DFT results

| compound | system | theory | remark | transition-state energy relative to that on the clean surface, both referenced to the gas phase [eV] |
|---|---|---|---|---|
| conversion of adsorbed CH₃OH to adsorbed CH₃O plus adsorbed hydrogen on Ru(0001) covered beforehand by 0.6 p-cymene per nm² | 1.59 nm² cell, cymene: p-cymene | optB88-vdW//rev-vdW-DF2 | the same calculation in rev-vdW-DF2 missed its lab check on clean surfaces' barriers; the clean surface's cell may differ in width | -0.01 |
| the reaction CH3CH2OH* → CH3CHOH* + H* on Rh(111) precovered with 1.9 (Cp) per nm² | 1.57 nm² cell | r²SCAN+rVV10//rev-vdW-DF2 | the same calculation in rev-vdW-DF2 missed its lab check on clean surfaces' barriers; the slab's lower magnetic state isn't used; it binds differently on the clean surface; the clean surface's cell may differ in width | 0.09 |